PBE gives GaInS3 (10-10) (R32) (3.7 Å thin film) a valence band maximum below the vacuum level of 6.28 eV.
PBEsol predicts that a neutral Se vacancy in a sheet of Sb2SSeTe (35-atom cell) (remark: doubtful) has a valence band maximum below the vacuum level of 5.17 eV.
revTPSS gives ordered Sn0.25Si0.75 (10-10) (P-3m1) (H-terminated 14.0 Å slab) a valence band maximum below the vacuum level of 4.24 eV.
optB88-vdW predicts that GaNaSe2 (101) (I4/mcm) (9.9 Å thin film) has a valence band maximum below the vacuum level of 5.37 eV.
PBEsol predicts that Cu4S4Ti (001) (I-42m) (15.7 Å thin film) has a valence band maximum below the vacuum level of 5.63 eV.
Experiment gives Nb2O5 (phase not stated) an ionisation energy of 7.79 eV. HSE06@PBE gives R-Nb2O5 (110) (C2/m) (3.7 Å thin film) a valence band maximum below the vacuum level of 7.95 eV.
PBEsol gives the (11-20) surface of B2AlAsSb2 (P3m1) (7.6 Å film) a valence band maximum below the vacuum level of 4.89 eV.
PBE+D3(BJ) predicts that a two-dimensional structure of ordered Mg0.5Cd0.5Cl2 (C2/m) (2-layer stack) has a valence band maximum below the vacuum level of 7.89 eV.
HSE06@PBE predicts that a two-dimensional structure of Br2Pb (R-3m) (2-layer stack) has a valence band maximum below the vacuum level of 7.53 eV.
PBE predicts that a sheet of BiSbS3 has a valence band maximum below the vacuum level of 5.95 eV.
rev-vdW-DF2 gives a sheet of SnZnS2 (R3m) (4 layers) (remark: doubtful) a valence band maximum below the vacuum level of 4.80 eV.
HSE06@PBE gives the (100) surface of InAl2P3 (I-4m2) (4.0 Å film) a valence band maximum below the vacuum level of 6.09 eV.
PBE predicts that a two-dimensional structure of 1T-HfSe2 (P-3m1) (3-layer stack) has a valence band maximum below the vacuum level of 5.47 eV.
HSE06 gives PtSeSn (001) (P213) (12.7 Å thin film) a valence band maximum below the vacuum level of 5.49 eV.
Measurements on PbS (Fm-3m) find an ionisation energy of 5 eV (photoemission threshold). r2SCAN predicts that the (10-10) surface of PbS (P63mc) (3.6 Å film) has a valence band maximum below the vacuum level of 4.38 eV.
optB88-vdW gives BaOSZn (100) (Cmcm) (5.9 Å thin film) a valence band maximum below the vacuum level of 4.36 eV.
r2SCAN gives neutral Mo_S in a sheet of MoS2 (36 atoms per supercell) (remark: doubtful) a valence band maximum below the vacuum level of 5.03 eV.
When FLi (Fm-3m) is measured, the ionisation energy is 12 eV (photoemission threshold, Eg + Ea). PBEsol predicts that FLi (001) (Fm-3m) (16.0 Å thin film) has a valence band maximum below the vacuum level of 7.67 eV.
PBE predicts that neutral v_Te (3-fold site) in a sheet of Sb2Te3 (35 atoms per supercell) has a valence band maximum below the vacuum level of 4.58 eV.
LDA gives BrF6K (11-20) (R-3) (11.3 Å thin film) a valence band maximum below the vacuum level of 9.02 eV.
r2SCAN+D3(BJ)-ATM gives a two-dimensional structure of ordered Ge0.5Si0.5P (Cm) (1-layer slab) (remark: doubtful) a valence band maximum below the vacuum level of 5.99 eV.
Experiment gives OZn (P63mc) an ionisation energy of 7.7 eV (hole-blocking layer, quoted as HOMO level). PBEsol gives OZn (110) (F-43m) (6.4 Å thin film) a valence band maximum below the vacuum level of 6.02 eV.
r2SCAN predicts that zinc blende AlP (110) (F-43m) (9.7 Å thin film) has a valence band maximum below the vacuum level of 5.97 eV.
HSE06@PBE predicts that ordered In0.5Al0.5P0.5As0.5 (11-20) (R3m) (12.2 Å thin film) has a valence band maximum below the vacuum level of 5.49 eV.
PBEsol gives ordered In0.6Ga0.4P0.6As0.4 (11-20) (R3m) (8.2 Å thin film) a valence band maximum below the vacuum level of 5.16 eV.
PBE0@PBE predicts that ordered Ga0.5Al0.5Sb (11-20) (P3m1) (4.4 Å thin film) has a valence band maximum below the vacuum level of 5.90 eV.
LAK predicts that the (11-20) surface of Li4PCl (R-3m) (10.5 Å film) has a valence band maximum below the vacuum level of 4.26 eV.
PBEsol gives a (11-20)-cut slab of ordered Ga0.5Al0.5As (t_film ≈ 8 Å, surface ∥ parent {110}_cubic) a valence band maximum below the vacuum level of 5.21 eV.
PBE gives ordered Al0.25Ga0.75N (010) (Cm) (6.4 Å thin film) a valence band maximum below the vacuum level of 5.87 eV.
PBEsol predicts that the (100) surface of Si3CGe2 (Imm2) (3.6 Å film) has a valence band maximum below the vacuum level of 5.04 eV.
PBE predicts that the (001) surface of CaMgSi (Pnma) (4.1 Å film) has a valence band maximum below the vacuum level of 2.69 eV.
HSE06 predicts that ordered PbSe0.6Te0.4 (100) (C2/m) (6.5 Å thin film) has a valence band maximum below the vacuum level of 4.92 eV.